Computed values

MgO: MgO with 2 B and 1 N added, and 1 Mg and 1 O removed, in charge state +1, structure 0b2615 was studied in r²SCAN, where its net change in energy since the start equals -0.67 eV.
Within r2SCAN+rVV10, ThP<sub>2</sub> (P2<sub>1</sub>/m) is found to have a ΔE<sub>f</sub> of -1.26 eV atom⁻¹.
Within PBE, the TaTc(100) surface (Pm-3m) is found to have an E<sub>surf</sub> of 3.11 J/m^2.
LaErAl<sub>4</sub> (P-3m1) was studied in r²SCAN, where its mass per unit volume equals 5.45 g/cm3, its ΔE vs. competing phases equals 25 meV per atom and its density of states at the Fermi level equals 0.54 per eV per atom.
Within r²SCAN, Na<sub>2</sub>ZnS<sub>2</sub> (Ibam) is found to have an ionisation energy of a hydrogen-like donor of 47.73 meV, an effective Bohr radius of a hydrogenic donor of 15.1 Å and a total (electronic + ionic) dielectric constant ε<sub>0</sub> for screening of a point charge of 10.2.
Cu<sub>3</sub>I<sub>2</sub>Cl (Pnnm) was studied in r2SCAN+rVV10, where its calculated VBM–CBM gap equals 1.65 eV.
Within r2SCAN+rVV10, KSnCl<sub>3</sub> (Cmc2<sub>1</sub>) is found to have a V/N of 29.2 Å3/atom.
ZrTeSe (P3m1) was studied in optB86b-vdW, where its ΔE<sub>f</sub> equals -1.12 eV atom⁻¹.
HF with TFA additive at 270 °C, 15000 Pa was studied in B3LYP-D3(BJ) saddle energies with OrbMol vibrations in Eyring rates (remark: the pressure is the additive's, beside 1,000 Pa of HF), where its branching fraction of the additive-assisted channel in nitride etching equals 0.96 and its decimal logarithm of the selectivity in favour of nitride equals 4.01.
As measured, MgSO4 (orthorhombic, Cmcm) has a density of 2.96 g/cm³. As measured, MgSO4 (phase not stated) has a cohesive energy of 2708.1 kJ/mol (298.15 K, atomisation enthalpy at 298 K). Within r²SCAN, MgSO4 (R-3c) is found to have a mass per unit volume of 2.78 g/cm3, a ΔE vs. competing phases of 25 meV per atom and a cohesive energy of the solid of 4.74 eV atom⁻¹.
Within RPBE, Ti3Ta2Ga2C4 (R-3m) (compare: mixture) is found to have a RPBE band gap of 0.00 eV.
the marcasite RuP<sub>2</sub>(101) surface was studied in r2SCAN+rVV10, where its work function Φ equals 5.03 eV.
Within r2SCAN+rVV10, the Ba<sub>3</sub>ZnON<sub>2</sub>(110) surface (P4/mmm) is found to have a semilocal electron affinity χ = E<sub>vac</sub> − E<sub>C</sub> of 2.14 eV and a semilocal ionization energy of 2.73 eV.
Within r²SCAN, SmCo2B2 (I4/mmm) is found to have a ΔE<sub>f</sub> of -0.49 eV atom⁻¹.
Ra<sub>2</sub>TeF<sub>2</sub> (I4/mmm) was studied in r2SCAN+rVV10, where its calculated VBM–CBM gap equals 2.89 eV.
BaSiN<sub>2</sub> (Cmce) was studied in r²SCAN, where its mean surface energy of the equilibrium morphology equals 0.93 J/m^2, its area fraction of the dominant facet family in the Wulff shape equals 50 %, its Wulff shape flatness equals 2.26, its particle elongation (Gibbs–Wulff construction) equals 1.16, its ECS sphericity equals 0.80 and its formation energy of a 5 nm nanoparticle equals -1.240 eV atom⁻¹.
La<sub>2</sub>NiPd (Amm2) was studied in r²SCAN, where its V/N equals 24.3 Å3/atom.
Ir2ZnAl (Fm-3m) was studied in r²SCAN, where its ΔE<sub>f</sub> equals -0.67 eV atom⁻¹.
Within r²SCAN, CuZnS<sub>2</sub> (P-4m2) is found to have a ΔE<sub>f</sub> of -0.60 eV atom⁻¹.
Within r²SCAN, Sc<sub>2</sub>O<sub>2</sub>Te (P-3m1) is found to have a magnetization M of 0.00 Bohr magnetons per atom.
ScIr4In4 (R-3m) was studied in LDA, where its mass per unit volume equals 13.42 g/cm3 and its density of states at the Fermi level equals 0.37 per eV per atom.
Within r²SCAN, Ta3Nb2As4 (Cm) is found to have a mass per unit volume of 10.16 g/cm3, a ΔE vs. competing phases of 9 meV per atom, a cohesive energy of the solid of 6.01 eV atom⁻¹ and a density of states at the Fermi level of 0.31 per eV per atom.
CePdBi (P6<sub>3</sub>/mmc) was studied in r2SCAN+rVV10, where its V/N equals 25.5 Å3/atom.
CdCl<sub>2</sub> (C2/m) was studied in r2SCAN+D4, where its electron density-of-states effective mass equals 0.38 m_0, its minimum energy separation to the next conduction band for states near the CBM equals 1.73 eV, its m*<sub>e</sub> along the lightest axis equals 0.36 m_0, its heaviest principal electron mass equals 0.44 m_0, its splitting between the lowest and next conduction bands at the conduction band minimum equals 1.92 eV and its hole density-of-states effective mass equals 8.77 m_0.